DFT results

Task: estimate the PET-OMAD-S (machine-learned potential) result for TiNb3S6Se2 [R-3m].
Answer: softest optical mode frequency at q = 0 (negative if unstable) 92.68 cm-1

Q: What does r2SCAN give for Al5Te6 [C2/m]?
A: The softest optical mode frequency at q = 0 (negative if unstable) is 68.79 cm-1.

Task: estimate the MACE-MPA-0+D3(BJ) (machine-learned potential) result for AgBGeSe4 [I-4].
Answer: softest optical mode frequency at q = 0 (negative if unstable) 53.26 cm-1

Task: estimate the PET-OMAD-S+D3(BJ) (machine-learned potential) result for C2N4O4S3 [C2/c] (at a pressure of 1.5 GPa).
Answer: softest optical mode frequency at q = 0 (negative if unstable) 51.33 cm-1